* diamond cubic silicon (Fd-3m, No. 227), substitutional B next to Fe in an interstitial position, charge +1, spin 2, about Cs symmetry, nucleus: Si with 4 Si at 2.36 to 2.42 Å and 1 Fe at 2.74 Å, 2.74 Å from the atom with the most spin: PBEsol on HSE06 geometries (remark: the isotropic part lacks core polarization) isotropic ²⁹Si hyperfine coupling a -4.83 MHz, axial ²⁹Si hyperfine coupling b (A∥ = a + 2b) -0.65 MHz
* 4H-silicon carbide, Si antisite on the C site next to a C vacancy defect, 4H polytype, charge -1, spin 1/2, on the quasi-cubic site of C and the quasi-cubic site of C, about C1 symmetry, nucleus: Si with 3 C at 1.90 to 1.97 Å, with the most spin: HSE06 (remark: the isotropic part lacks core polarization) isotropic ²⁹Si hyperfine coupling a -391 MHz, axial ²⁹Si hyperfine coupling b (A∥ = a + 2b) -29.9 MHz
* alpha-quartz SiO2 (P3221), Sn on Si's site next to interstitial O, charge +1, spin 1/2, about C1 symmetry, nucleus: Si with 4 O at 1.59 to 1.62 Å, 5.17 Å from the atom with the most spin: DD-PBE0 on HSE06 geometries (remark: the isotropic part lacks core polarization) isotropic ²⁹Si hyperfine coupling a 0.43 MHz, axial ²⁹Si hyperfine coupling b (A∥ = a + 2b) -0.13 MHz
* InGaZnO4 (P2/m), Li on Zn's site next to Si on Ga's site, Ga and Zn ordered in rows, charge +1, spin 1/2, about C1 symmetry, nucleus: Si with 4 O at 1.64 to 1.68 Å, part of the defect, 5.08 Å from the atom with the most spin: HSE06 (remark: the isotropic part lacks core polarization) isotropic ²⁹Si hyperfine coupling a 0.04 MHz, axial ²⁹Si hyperfine coupling b (A∥ = a + 2b) -0.10 MHz
* β-silicon nitride, Ge on the N site, charge 0, spin 1/2, on the N site with 3 Si at a mean 1.73 Å, about C3h symmetry, nucleus: Si with 4 N at 1.71 to 1.74 Å, 3.98 Å from the atom with the most spin, mean of 6 alike: PBEsol on HSE06 geometries (remark: this charge is never the stable one; the isotropic part lacks core polarization) isotropic ²⁹Si hyperfine coupling a -2.89 MHz, axial ²⁹Si hyperfine coupling b (A∥ = a + 2b) -0.21 MHz
* zinc-blende Si0.5Ge0.5, Ge vacancy defect, an ordered alloy, charge -1, spin 1/2, about Cs symmetry, nucleus: Si with 4 Ge at 2.40 Å, 4.1 Å from the atom with the most spin, mean of 2 alike: PBEsol on HSE06 geometries (remark: a lower, rearranged state exists; the state is in doubt; the ground state is unsure; the isotropic part lacks core polarization) isotropic ²⁹Si hyperfine coupling a -11.9 MHz, axial ²⁹Si hyperfine coupling b (A∥ = a + 2b) -2.53 MHz
* hafnon (hafnium silicate), Ge on the Hf site, charge -1, spin 1/2, about C2v symmetry, nucleus: Si with 4 O at 1.62 to 1.63 Å, 3.5 Å from the atom with the most spin, mean of 2 alike: PBEsol on HSE06 geometries (remark: this charge is never the stable one; the isotropic part lacks core polarization) isotropic ²⁹Si hyperfine coupling a -21.4 MHz, axial ²⁹Si hyperfine coupling b (A∥ = a + 2b) -1.90 MHz
* sinoite (disilicon dinitride oxide), O antisite on the N site next to a N vacancy defect, charge -1, spin 1/2, about C1 symmetry, nucleus: Si with 1 O at 1.68 Å, 2 N at 1.76 to 1.80 Å and 1 Si at 2.36 Å, 2.36 Å from the atom with the most spin: HSE06 (remark: the isotropic part lacks core polarization) isotropic ²⁹Si hyperfine coupling a -154 MHz, axial ²⁹Si hyperfine coupling b (A∥ = a + 2b) -17.6 MHz